compound	symmetry	case	functional	result
SrLaSbS	R3m	using the SrLaAsS cell parameters	HSE06	computed band gap 0.26 eV
MgTe	R3m	-	HSE06+BSE	refractive index at 589 nm with excitons 2.729